Formula & Symmetry & System & Theory & Result \\
\hline
ordered Sn0.3125Ge0.125Si0.5625 & P1 & arsenic at the germanium position (AsGe) (next to 1 Ge, 1 Si and 2 Sn), 1/4 substitution & DFT-HSE06 & theoretical E_gap (HOMO-LUMO) 0.000 eV \\
AgCu2BiF8 & I-4 & - & HSEsol & theoretical E_gap (HOMO-LUMO) 3.042 eV; largest local magnetic moment (spin contribution) 0.820 μ_B \\
TaSe2 (tantalum(IV) selenide) & - & tellurium at the selenium position (TeSe) in a sheet, 1/24 substitution & DFT-r2SCAN & theoretical E_gap (HOMO-LUMO) 0.000 eV \\
Ti3Ni4Ge2Si2 & C2/m & Pd substituting for Ni, 1 in 12 & DFT-HSE06 & theoretical E_gap (HOMO-LUMO) 0.000 eV \\
InSbSnS & R3m & magnesium at the indium position (MgIn), 1/8 substitution & DFT-r2SCAN & theoretical E_gap (HOMO-LUMO) 0.000 eV \\
ordered In0.5Al0.5P0.5Sb0.5 & Cm & neutral phosphorus-site vacancy (VP) (site 1 of 4), cell size N_atoms = 32 & DFT (LDA) & theoretical E_gap (HOMO-LUMO) 0.000 eV \\
IrN2 & P21/c & Cl substituting for N (site 2 of 2), 1 in 32 & DFT (LDA) & theoretical E_gap (HOMO-LUMO) 0.000 eV \\
MgV2O6 (magnesium metavanadate) & C2/m & selenium at the vanadium position (Se_V), 1/6 substitution & LDA+U & theoretical E_gap (HOMO-LUMO) 0.250 eV \\